DFT results

r2SCAN+rVV10 gives AlMe3 adsorbed on α-cristobalite SiO2(101) with 4.9 Si-H per nm² (intact molecule, surface coverage 0.61 nm^-2) a shortest bond from adsorbate Al to surface O of 2.20 Å and a largest change in Al-C bond length on adsorption of 0.020 Å.